Formula	Symmetry	Case	Theory	Remark	Substitution energy [eV]
GaMg3	Pmmn, orthorhombic	point defect Hg(Ga), 1 in 8	LDA	doubtful: it includes the strain energy of another functional's geometry	-0.67
CdS2Zn	I-4m2, tetragonal	point defect Al(Zn), 1 in 8	HSE06	doubtful: it includes the strain energy of another functional's geometry	0.91
AgAuLa6	C2/m, monoclinic	point defect Pt(Ag), 1 in 4	PBEsol	-	-1.64
B4Nb3	C2/m, monoclinic	point defect Ta(Nb) (7-fold site), 1 in 15	PET-OMAD-S (machine-learned potential)	-	-0.04
PSbSnZn	I2_12_12_1, orthorhombic	point defect Pb(Sn), 1 in 8	HSE06	doubtful: it includes the strain energy of another functional's geometry	0.60
Rh2Pt7	P-31m	Ni substituting for Pt (next to 6 Pt and 6 Rh), 1 in 21	AM05	doubtful: it includes the strain energy of another functional's geometry	0.17
Cd5Se3Te4Zn2	P1, triclinic	point defect Li(Cd) (site 5 of 5), 1 in 10	PET-OMat-S (machine-learned potential)	-	-0.53
InPd	Pm-3m, cubic	point defect Y(In), 1 in 16	r2SCAN+SOC	doubtful: it includes the strain energy of another functional's geometry	-1.10
In6LaY	P4/mmm, tetragonal	point defect Zn(In) (next to 8 In, 2 La and 2 Y), 1 in 24	PET-MAD-S 1.6 (machine-learned potential)	-	0.48
Ge2O6TiZr	R3m, rhombohedral	point defect Ga(Ge) (site 2 of 2), 1 in 6	LDA	doubtful: it includes the strain energy of another functional's geometry	0.85
Y2IrPt3Al4	P-4m2	In substituting for Al (site 1 of 3), 1 in 16	BEEF-vdW	doubtful: it includes the strain energy of another functional's geometry	1.15
IrRu3	P6_3/mmc, hexagonal	point defect Cu(Ru), 1 in 18	HSE06	-	1.06
Ga8S5Se3	P1, triclinic	point defect Cl(Se) (site 1 of 3), 1 in 6	PBEsol+D3(BJ)	doubtful: it includes the strain energy of another functional's geometry	0.52
Co5Ru3Si8	R3, rhombohedral	point defect Pt(Co) (next to 7 Si), 1 in 10	PBEsol	-	0.30
Nb4Sn3	I4/mmm, tetragonal	point defect Ga(Sn) (14-fold site), 1 in 15	PBEsol	doubtful	-0.09
B2Ti3	P4/mbm, tetragonal	point defect Zr(Ti) (12-fold site), 1 in 18	PBEsol	-	0.80
β-PbO2	P42/mnm	Rh substituting for Pb, 1 in 8	AM05	doubtful: it includes the strain energy of another functional's geometry	0.80
S3SbSc4	P6_3/mmc, hexagonal	point defect As(Sb), 1 in 6	HSE06	-	-0.92
Cr3Mn2V3	Pmmm, orthorhombic	point defect Sn(Cr) (next to 2 Cr and 6 V), 1 in 12	WC	doubtful: it includes the strain energy of another functional's geometry	1.67
Ba2F6OTi	Cc, monoclinic	point defect Cl(F) (site 2 of 6), 1 in 24	LDA	-	2.79
BaPdSi3	I4mm	Sb substituting for Si (5-fold site), 1 in 15	HSE06	-	-0.31
Y3SeS2	P-3m1	Sc substituting for Y (next to 6 S), 1 in 12	OFR2	doubtful: it includes the strain energy of another functional's geometry	0.51
Pt9SbY2	P4/mmm, tetragonal	point defect Sn(Sb), 1 in 4	SevenNet-0 (machine-learned potential)	-	-0.57
Al2CoFe	Pmma, orthorhombic	point defect Ge(Al) (next to 2 Co and 6 Fe), 1 in 16	PBEsol	-	0.13